Simulation summary

Bis(cyclopentadienyl)ruthenium adsorbed on (101) surface of α-cristobalite SiO2 with 4.9 Si–H bonds per nm² (1.63 nm² periodic slab model) was studied in transition-state theory on HSE06-D3(BJ)//r2SCAN+rVV10 (remark: not checked against measurements), where its Arrhenius parameter E_a of molecular desorption at 250 °C equals 0.46 eV, its log10(k_des/s⁻¹) for molecular desorption at 150 °C equals 10.7, its log10(k_des/s⁻¹) for molecular desorption at 250 °C equals 11.8, its log10(k_des/s⁻¹) for molecular desorption at 350 °C equals 12.5 and its log10(k_des/s⁻¹) for molecular desorption at 450 °C equals 13.0.
Within transition-state theory on r2SCAN+rVV10, the reaction C4H9S* + H2 → Et2S + H* at a full inhibitor layer of diethyl sulfide (bound by Et2S → C4H9S* + ½ H2; 2.7 per nm²) on clean (111) facet of Cu (in-plane cell area 1.48 nm², pressure of the gas 10 Pa) (remark: this method missed its lab check on layers' densities and losses; other bonds change too) is found to have a common logarithm of the net per-site reaction rate in s⁻¹ at 150 °C, competition from other reactions ignored of -1.9, a common logarithm of the net per-site reaction rate in s⁻¹ at 250 °C, competition from other reactions ignored of -0.9, a common logarithm of the net per-site reaction rate in s⁻¹ at 350 °C, competition from other reactions ignored of -0.3 and a common logarithm of the net per-site reaction rate in s⁻¹ at 450 °C, competition from other reactions ignored of 0.2.
Within transition-state theory on rev-vdW-DF2//r2SCAN+rVV10, the reaction [C4H9S]* + Hf(NMe2)4 → NMe2* + [C4H9S]Hf(NMe2)3 (Hf(NMe2)4 = tetrakis(dimethylamido)hafnium) at a full inhibitor layer of butanethiol (bound by BuSH → C4H9S* + ½ H2; 5.0 per nm²) on Mo(110), with half a layer of O in threefold hollows (2×1) (1.82 nm² cell, gas at 10 Pa) (remark: not checked against measurements; from a constrained structure, not a true saddle; the final products' energy is unknown; with estimated vibrations) is found to have a common logarithm of the net per-site reaction rate in s⁻¹ at 150 °C, competition from other reactions ignored of -49.1, a common logarithm of the net per-site reaction rate in s⁻¹ at 250 °C, competition from other reactions ignored of -41.2 and a common logarithm of the net per-site reaction rate in s⁻¹ at 350 °C, competition from other reactions ignored of -35.7.
The reaction N-H* + Ru(tmm)(CO)3 → N-Ru(CO)3(tmm·H)* (Ru(tmm)(CO)3 = tricarbonyl(trimethylenemethane)ruthenium) at a full inhibitor layer of pinacolborane (bound by HBpin + H* → BC6H12O2* + H2; 1.7 per nm²) on amorphous Si3N4 with 4.3 NH2 and 4.3 NH per nm² (1.16 nm² cell) was studied in ωB97M-V//r2SCAN+rVV10 (remark: not checked against measurements; its edge-sharing tetrahedra may be unusually reactive; one patch of a glass that a learned potential made; the slab has a lower form), where its TS energy relative to separated reactants equals 0.83 eV, its activation energy from the adsorbed state equals 1.48 eV, its TS energy on the inhibited surface relative to that on the uninhibited surface, each at its best site equals 0.28 eV and its reaction energy to the adsorbed products, relative to the separated reactants equals 0.13 eV.
Within transition-state theory on r2SCAN+rVV10 (no better than guessing on published processes), the initial uptake of tetraisopropoxohafnium with no inhibitor on TiN(111) having a complete layer of O at the next N positions with H on one O in three, as against amorphous SiO2 with 4.1 OH/nm² (p_precursor = 10 Pa) (remark: this method missed its lab check on sticking probabilities; first steps on ideal surfaces, not a film's selectivity; one patch of a glass that a learned potential made; the slab has a lower form; this approach missed its lab check on selectivity; uptake on oxidised TiN may be too high) is found to have a decimal log of the ratio of uptake rates on oxidized TiN and on SiO2 at 150 °C of 0.0, a decimal log of the ratio of uptake rates on oxidized TiN and on SiO2 at 250 °C of 0.0 and a decimal log of the ratio of uptake rates on oxidized TiN and on SiO2 at 350 °C of 0.0.
The reaction O-[C4H12NSi]* + Hf(OiPr)4 → O-Hf(OiPr)3* + [C4H12NSi]OiPr (Hf(OiPr)4 = tetraisopropoxohafnium) at a full inhibitor layer of bis(dimethylamino)dimethylsilane (bound by SiMe2(NMe2)2 + H* → SiC4H12N* + C2H7N; 1.7 per nm²) on a-HfO2 with a surface OH coverage of 6.7 per nm² (1.19 nm² periodic slab model) was studied in HSE06-D3(BJ)//r2SCAN+rVV10 (remark: not checked against measurements; one patch of a glass that a learned potential made), where its TS energy relative to separated reactants equals 1.06 eV, its reaction energy to the adsorbed products, relative to the separated reactants equals -0.91 eV and its ΔE_rxn (separated reactants → separated products) equals -0.32 eV.
The reaction Si2Cl6 → Si(SiCl3)Cl2* + Cl* at a full inhibitor layer of aniline (bound by aniline → C6H6N* + ½ H2; 4.5 per nm²) on TiN(100) (clean surface) (in-plane cell area 1.78 nm², pressure of the gas 10 Pa) was studied in transition-state theory on optB88-vdW//r2SCAN+rVV10 (remark: not checked against measurements; from a constrained structure, not a true saddle; its electronic state is in doubt; the top may be a constrained point on the way into the layer; with estimated vibrations), where its log10 of the rate constant from the adsorbed state in s⁻¹ at 400 °C equals -2.9.
Within transition-state theory on r2SCAN+rVV10, bis(dimethylamino)dimethylsilane adsorbed on bare TaN(100) (cubic, distorted) (in-plane cell area 1.54 nm², pressure of the gas 10 Pa) (remark: not checked against measurements; a structure isn't fully relaxed; the ideal slab's distortion is peculiar to this cell) is found to have a base-10 logarithm of the equilibrium fractional coverage of the intact adsorbate at 250 °C, without reactions of 0.0.